PBE predicts that Y₃Sc₂InN₆ (space group P3m1) (+1% isotropic strain within the (0001) plane) has a hole effective mass mh* harmonically averaged over directions of 0.605 m0, a ΔE vs. the undeformed cell of 3.023 meV atom⁻¹ and an average in-plane stress (tensile positive) of 3.712 GPa.

LDA (VWN) predicts that Heusler Co₂FeIn has a total magnetic moment per atom of 1.28 μB/atom.

PET-MAD-S 1.6 (machine-learned potential) predicts that In₄GaAlN₆ (space group P3m1) has a minimum optical phonon frequency ω_min at the Γ point (imaginary modes negative) of 53.28 cm-1.

r²SCAN+D3(BJ) predicts that In₃Ga₂AlP₆ (space group C2) has a ΔHf of -0.45 eV atom⁻¹.

PBE predicts that WReO₆ (space group P4/mmm) has a density of states N(E) averaged over approximately EF ± 0.2 eV of 0.169 states/eV per atom.

vdW-DF-cx gives WVO₄ (space group P2₁/c) (AFM stacking of FM (001) layers) a total magnetic moment per atom of 0.00 μB/atom.

PBEsol gives InGa4As5 (space group I-4m2) (-1% biaxial strain in the (110) plane) a ΔE vs. the undeformed cell of 1.697 meV atom⁻¹ and an average in-plane stress (tensile positive) of -1.085 GPa.

HSE06+D3(BJ) gives InGa₃Se₄ (space group P3m1) a calculated band gap Eg of 1.38 eV.

PBEsol gives an atomically thin sheet of MoSeTe (remark: doubtful) a conduction band minimum below the vacuum level of 3.45 eV.

PET-OMat-S+D3(BJ) (machine-learned potential) gives AgBiO2 (space group R-3m) a minimum optical phonon frequency ω_min at the Γ point (imaginary modes negative) of 45.57 cm-1.

PBEsol gives an atomically thin sheet of CoBrCl a total magnetic moment per atom of 1.00 μB/atom.

r2SCAN predicts that Ga4AlNAs4 (space group R3m) (remark: doubtful: it includes the strain energy of another functional's geometry) has a ΔHf of -0.32 eV atom⁻¹.